Computed values

Calculations on Ni at the Σ11 (113)[1-10] symmetric tilt grain boundary in bcc Mo (solute swapped for a Mo atom 1.5 Å from the plane of the boundary, one per 0.99 nm² of boundary area) with DFT (r2SCAN) (remark: this method missed its lab check) yield an E_seg relative to a substitutional site in bulk Mo (negative if bound) of -0.99 eV.